Simulation summary

polar orthorhombic (Pca21) ZrO2 with Sr on 3.12% of the cation sites and W on 3.12% of the cation sites (stress-free, one quasi-random Zr30SrWO64 cell, single domain, axis 1 the long one and 3 along the polarization as counted from fluorite) was studied in PBEsol (remark: not checked against measurements), where its second-order elastic constant C11 equals 326 GPa, its second-order elastic constant C22 equals 358 GPa, its second-order elastic constant C33 equals 343 GPa, its second-order elastic constant C23 equals 121 GPa, its second-order elastic constant C13 equals 100 GPa and its second-order elastic constant C12 equals 131 GPa.